* tetragonal Co2LaP2 [P4/nmm, No. 129], (100)-oriented surface, slab thickness = 8.0 Å: PBEsol (remark: doubtful) density of states within about 0.2 eV of the Fermi level 0.591 states/eV per atom, largest spin moment on one atom 0.000 μB
* trigonal FeMn4Ge3 [P-31m, No. 162], neutral Fe monovacancy, 32-atom simulation cell: PBEsol density of states within about 0.4 eV of the Fermi level 0.746 states/eV per atom, spin polarisation near the Fermi level -29.61 %, net spin moment of the cell 47.37 μB, largest spin moment on one atom 2.929 μB
* BaAg2Al2 [P4/nmm], (100) surface, 9.2 Å film: WC computed band gap 0.00 eV
* Cs2YbBr4 [I4/mmm]: DD-r2SCANH (remark: 4f levels left out) computed band gap 7.20 eV